## amorphous InGaZnO4, In atom (with a share of the trapped electrons; neighbours O at 2.08, 2.11, 2.12 and 2.63 Å; nearest metal In at 2.68 Å; 3.21 Å from the defect) at interstitial H (charge -1; as a hydroxyl; nearest metals Ga at 2.5 Å, Zn at 2.7 Å, In at 3.0 Å, In at 3.2 Å and Zn at 3.6 Å)
DFT (r2SCAN) results
remark: not checked against measurements; a learned potential made the glass; metals trap two of the electrons, and in HSE06 such forms are almost never as stable as charge +1; includes a lasting rearrangement of the glass; without the cell's charged background, about 0.2 eV higher per unit of positive charge; with the core hole its sign may differ
initial-state indium 1s core-electron binding energy minus its mean value in the film without defects: -0.01 eV
In 1s BE shift (initial state only, same atom, defective minus pristine): 0.45 eV